According to PET-MAD-S 1.6 (machine-learned potential), Be<sub>2</sub>SnSiSbAs<sub>3</sub> in P1, #1 has a formation energy of -0.17 eV per atom.